Calculated properties

Crystal	Symmetry	Case	Method	Magnetic moment [μB per atom]	lab value
intermetallic CoFe	No. 62	at the lattice parameters of CoRh	GGA-PBEsol	2.13	unstrained CoFe (Pm-3m): saturation moment per atom = 2.4 μB (nearly complete atomic order)
Sr5V5O14	P-3m1	-	PBE+U	0.21	-